First-principles data

DD-PBE0 on HSE06 geometries run on rutile tin dioxide, Ca incorporated on the Sn sublattice (Ca(Sn)), charge 0, spin 1, about C2v symmetry, nucleus: Sn with 6 O at 1.99 to 2.08 Å, 4.78 Å from the atom with the most spin, mean of 2 alike finished: Voronoi atomic spin population ρ = 0.000 electrons
HISS run on H_i near the o-HfO2(100)/a-Al2O3 interface, 6.3 Å into the orthorhombic HfO2 from interface 2, bonded to 1 O at charge +1, bonded to 2 Hf at charge -1 (remark: one site in one model; its depth differs with its charge; the same calculation in HSE06 missed its lab check) finished: thermodynamic transition level (+1/-1) with respect to the valence band maximum of orthorhombic HfO2 = 4.68 eV
HSE run on ordered Hf0.5Zr0.5O2 [Pc, No. 7], Y-La pair (Y(Hf)–La(Zr)), polar orthorhombic phase, Hf and Zr in alternate (001) planes, charge -1, spin 1/2, about C1 symmetry, nucleus: O with 1 O at 2.08 Å, 2 Hf at 2.19 to 2.34 Å and 2 Zr at 2.21 to 2.27 Å, 2.08 Å from the atom with the most spin (remark: this charge is never the stable one) finished: a_iso(¹⁷O) = -71.1 MHz, anisotropic part b of the ¹⁷O hyperfine interaction (A∥ = a_iso + 2b) = -64.7 MHz, ¹⁷O nuclear quadrupole coupling e²Qq/h = -6.32 MHz, quadrupolar asymmetry parameter η_Q = 0.22, Voronoi atomic spin population ρ = 0.395 electrons, s contribution to the site's PAW-sphere spin magnetisation = 0.011 electrons
HSE06 on r2SCAN geometries run on amorphous Ga-Zn oxide (Ga:Zn = 1:2), O atom (bonded to 4 Zn; 3.35 Å from the defect) at interstitial H (charge +1; as a hydroxyl; nearest metals Zn at 2.3 Å, Zn at 2.5 Å, Ga at 2.6 Å, Zn at 2.8 Å and Ga at 2.9 Å) (remark: such values missed their lab check; a learned potential made the glass; includes a lasting rearrangement of the glass) finished: ¹⁷O C_Q = 2.41 MHz